Simulation summary

| Formula | System | Theory | Remark | Result |
|---|---|---|---|---|
| amorphous Si3N4 with 4.3 NH2 and 4.3 NH per nm² | reaction N-H* + HfCp2Me2 → N-Hf(C5H5)2Me* + CH4 (HfCp2Me2 = bis(cyclopentadienyl)dimethylhafnium), 1.16 nm² cell, gas at 10 Pa | transition-state theory on ωB97M-V//r2SCAN+rVV10 | r2SCAN+rVV10 missed its lab check on sticking probabilities; its edge-sharing tetrahedra may be unusually reactive; one patch of a glass that a learned potential made; the slab has a lower form | Arrhenius activation energy of the reaction from the adsorbed state (250 °C) 1.05 eV; log10 of the rate constant of the reaction from the adsorbed state in s⁻¹ (250 °C) 0.7; log10 of the reverse rate constant in s⁻¹ (250 °C) -10.3; log10 of the reaction probability per collision (250 °C) -8.6 |
| O-deficient, Sr-doped monoclinic ZrO$_2$ (P21/c), 6.25% of cation sites holding Sr and 3.12% of O sites empty for charge neutrality | stress-free, one quasi-random Zr30Sr2O62 cell | DFT-HSE06 | - | mean static permittivity (at fixed strain) 20.2; lowest principal static permittivity (at fixed strain) 17.5; middle principal static permittivity (at fixed strain) 20.5; highest principal static permittivity (at fixed strain) 22.6 |
| reaction CHClBrI(g) → CHClI(g) + Br(g) | - | PBE0-D3(BJ)//ωB97X-D3(BJ) | not checked against measurements | bond dissociation energy at 0 K 2.43 eV |
| model native oxide of Cu: Cu$_2$O(100), bridging OH coverage 5.6 per nm² | MoCl5 adsorbed on a full inhibitor layer of acetylacetone (enol) (bound by Hacac + OH* → C5H7O2* + H2O; 2.8 per nm²), less one molecule per cell,, 1.43 nm² cell | HSE06-D3(BJ)//r2SCAN+rVV10 | not checked against measurements | molecular adsorption energy (negative if bound) -2.43 eV |
| NCCN adsorbed on Ru(10-15) | - | rev-vdW-DF2 | - | shortest bond from adsorbate N to surface Ru 2.00 Å; shortest bond from adsorbate C to surface Ru 2.10 Å; longest N-C bond length within the adsorbate 1.39 Å; C-C bond length within the adsorbate 1.50 Å |
| 3C-SiC (F-43m) with Te on 3.7% of the Si sites (1.8×10²¹ cm⁻³) | periodic array of neutral dopants, at the undoped r2SCAN lattice, site symmetry -43m, no spin-orbit coupling | DFT-r2SCAN | the same calculation in HSE06 missed its lab check; another form is close in energy, and other methods may prefer it | calculated change in the band gap (undoped host with as many electrons in jellium) -0.033 eV; optical effective mass (undoped host with as many electrons in jellium) 0.422 m_e; unscreened plasma energy (undoped host with as many electrons in jellium) 3.42 eV |
| a free-standing (010) film of 6 cation layers cut from polar orthorhombic (Pca21) ZrO2 | polar axis c, with 1 HCl taken up on each face per 27 Å² cell | r2SCAN+rVV10 | not checked against measurements; sensitive to the arrangement of H; the k-mesh can miss a band edge | electron affinity (from the bulk band edge, mean of both faces) 3.90 eV |
| amorphous Al2O3 with 7.2 OH per nm² | reaction aniline → NHPh* + H* (by N-H scission), 1.11 nm² cell | r2SCAN+rVV10 | one patch of a glass that a learned potential made; other bonds change too; the slab has a lower form | H-O distance at the transition state (a bond that the reaction forms) 1.12 Å; N-Al distance at the transition state (a bond that the reaction forms) 1.97 Å; N-H distance at the transition state (a bond that the reaction breaks) 1.44 Å; lower bound on the transition state's imaginary frequency 598 cm-1 |